{"formula": "KNb3O8", "sg": "Cmcm", "xc": "DFT-r2SCAN", "remark": "with a line 72% as strong at 888 cm⁻¹", "phonon frequency ω of the strongest Raman-active mode with 700 < ω < 1400 cm⁻¹ [cm⁻¹]": 962}
{"formula": "orthorhombic P₄ON₆", "sg": "No. 58", "xc": "DFT-r2SCAN", "remark": "with a line 85% as strong at 1175 cm⁻¹", "phonon frequency ω of the strongest Raman-active mode with 700 < ω < 1400 cm⁻¹ [cm⁻¹]": 783}